{"compound": "W_6 on the α-cristobalite SiO2(101) surface, surface F concentration 4.9 nm⁻²", "method": "r2SCAN+rVV10", "remark": "this method missed its lab check; reactions weren't searched for, so a lower one may exist", "energy of the configuration with broken surface bonds relative to the lowest-energy intact one [eV]": -2.51}